Simulation summary

| Compound | Space group | System | Method | Remark | Overall energy of reaction per atom etched [eV] |
|---|---|---|---|---|---|
| bulk Rh | Fm-3m | etch reaction Rh(s) + 2 HCl(g) + 3 CO(g) → RhCl2(CO)3(g) + H2(g) | RPBE//r2SCAN+rVV10 | only r2SCAN+rVV10 has a lab check's verdict | -0.87 |
| La₂O₃ (bulk) | P-3m1 | etch reaction 1/2 La2O3(s) + 3 Hacac(g) → La(acac)3(g) + 1.5 H2O(g) | ωB97M-V//r2SCAN+rVV10 | only r2SCAN+rVV10 has a lab check's verdict | -0.46 |
| amorphous AlOF | - | reaction Al* + 3 F* + HCOOH(g) → Al vacancy + AlF2(HCOO)(g) + HF(g) at a top Al atom (originally bonded to 4 F and 2 O), in a rebuilt form of the surface, 1.39 nm² cell | rev-vdW-DF2//r2SCAN+rVV10 | r2SCAN+rVV10 missed its lab check on which materials etch; one site of one small amorphous model | 4.41 |
| surface-fluorinated β-Ga₂O₃(010), 11.6 F nm⁻² | - | reaction Ga* + 3 F* + 3 SiBr4(g) → Ga vacancy + GaBr3(g) + 3 SiFBr3(g) at a top Ga atom (originally bonded to 3 F and 2 O), in-plane supercell area: 1.37 nm2 | ωB97M-V//r2SCAN+rVV10 | r2SCAN+rVV10 missed its lab check on which materials etch; the surface is metastable, as it has a lower form | 1.71 |
| LaF₃(0001) slab | - | reaction La* + 3 F* + CH3OH(g) → La vacancy + LaF2(OCH3)(g) + HF(g) at a top La atom (originally bonded to 9 F), in-plane supercell area: 1.33 nm2 | r2SCAN+rVV10 | this method missed its lab check on which materials etch | 6.94 |
| bulk In2O3 | Ia-3 | etch reaction 1/2 In2O3(s) + 3 HCl(g) + THF(g) → InCl3(THF)(g) + 1.5 H2O(g) | ωB97M-V//r2SCAN+rVV10 | only r2SCAN+rVV10 has a lab check's verdict; the last uptake includes an O atom's return to its site | -1.34 |
| bulk ZrF4 | C2/c | etch reaction ZrF4(s) + 4 CF3COOH(g) → Zr(CF3COO)4(g) + 4 HF(g) | r2SCAN+rVV10 | - | 3.34 |
| NiCl₂ (bulk) | R-3m | etch reaction NiCl2(s) + 2 THF(g) → NiCl2(THF)2(g) | HSE06-D3(BJ)//r2SCAN+rVV10 | only r2SCAN+rVV10 has a lab check's verdict | 0.69 |
| MgCl2(10-14) | - | reaction Mg* + 2 Cl* + CF3COOH(g) → Mg vacancy + MgCl(CF3COO)(g) + HCl(g) at a top Mg atom (originally bonded to 5 Cl), 1.56 nm² cell | r2SCAN+rVV10 | this method missed its lab check on which materials etch | 3.15 |
| amorphous HfO₂ film surface carrying 6.7 fluorine atoms per nm² | - | reaction Hf* + 4 F* + 2 HBr(g) → Hf vacancy + HfF2Br2(g) + 2 HF(g) at a top Hf atom (originally bonded to 5 F and 1 O), in-plane supercell area: 1.19 nm2 | ωB97M-V//r2SCAN+rVV10 | r2SCAN+rVV10 missed its lab check on which materials etch; one patch of a glass that a learned potential made; the surface is metastable, as it has a lower form | 4.86 |
| Ru(0001) with a single adatom | - | reaction Ru* + Hacac(g) → Ru(acac)(g) + 0.5 H2(g) at the added Ru atom (originally bonded to 3 Ru), in-plane supercell area: 1.57 nm2 | RPBE//r2SCAN+rVV10 | not checked against measurements; another spin state is close in energy; its electronic state is in doubt | 2.97 |
| HfF₄ (bulk) | C2/c | etch reaction HfF4(s) + 3 HNMe2(g) → HfF(NMe2)3(g) + 3 HF(g) | rev-vdW-DF2//r2SCAN+rVV10 | only r2SCAN+rVV10 has a lab check's verdict | 5.28 |
| Cu(111) with a single adatom | - | reaction Cu* + Hacac(g) → Cu(acac)(g) + 0.5 H2(g) at the added Cu atom (originally bonded to 3 Cu), in-plane supercell area: 1.37 nm2 | r2SCAN+rVV10 | not checked against measurements | 1.56 |
| m-HfO₂(1̄11) fluorinated to 18.3 F per nm² | - | reaction Hf* + 4 F* + 4 HCOOH(g) → Hf vacancy + Hf(HCOO)4(g) + 4 HF(g) at a top Hf atom (originally bonded to already come out onto the surface, 6.3 Å from its site, and has 6 F), restructured surface, 1.31 nm² supercell | RPBE//r2SCAN+rVV10 | r2SCAN+rVV10 missed its lab check on which materials etch; the surface has many rebuilt forms, and lower ones may exist; the surface is metastable, as it has a lower form | 2.75 |
| MgO (bulk) | Fm-3m | etch reaction MgO(s) + 2 HCl(g) + 2 CO(g) → MgCl2(CO)2(g) + H2O(g) | RPBE//r2SCAN+rVV10 | only r2SCAN+rVV10 has a lab check's verdict | 0.00 |
| amorphous HfF4 | - | reaction Hf* + 4 F* + 4 HCl(g) → Hf vacancy + HfCl4(g) + 4 HF(g) at a top Hf atom (originally bonded to 6 F), 1.39 nm² cell | rev-vdW-DF2//r2SCAN+rVV10 | r2SCAN+rVV10 missed its lab check on which materials etch; one site of one small amorphous model | 3.06 |